With HSE06+D3(BJ), we obtain for Au_Se (site 2 of 2) in γ-InSe (1/14 substitution) a theoretical largest E_g near the Fermi energy of 1.001 eV and a theoretical highest occupied to lowest unoccupied eigenvalue gap of 0.000 eV. Measurements on undoped InSe (γ, R3m) find a band gap of 1.26 eV (single crystal, 300 K, direct). Calculations on neutral V_Na (site 1 of 2) in rhombohedral Cl₆Na₂SnSr (R3, rhombohedral) (30-atom supercell) with HISS yield a theoretical largest E_g near the Fermi energy of 2.957 eV, a theoretical highest occupied to lowest unoccupied eigenvalue gap of 1.312 eV, a M_tot per cell of 1 Bohr magnetons and a largest atomic spin magnetic moment of 0.325 Bohr magnetons. Calculations on Pd_Te (6-fold site) in rhombohedral O₉Te₄ (R3̄, rhombohedral) (1/8 substitution) with DSH yield a theoretical largest E_g near the Fermi energy of 2.451 eV, a M_tot per cell of 2 Bohr magnetons and a largest atomic spin magnetic moment of 0.299 Bohr magnetons. Calculations on tetragonal Hf₂Ni₄Sb₄Zr (I4̄2m, tetragonal) with GGA-PBEsol yield a theoretical largest E_g near the Fermi energy of 0.628 eV and a theoretical highest occupied to lowest unoccupied eigenvalue gap of 0.628 eV.